Computed values

ordered MoS₀.₅Te₁.₅ (space group P3̄m1, #164), P3m1-ordered, unlike-pair fraction 14% / PBE0 (remark: doubtful: it includes the strain energy of another functional's geometry) / energy difference ΔE with respect to the P3m1 arrangement having 22% dissimilar-atom pairs 4.457 meV atom⁻¹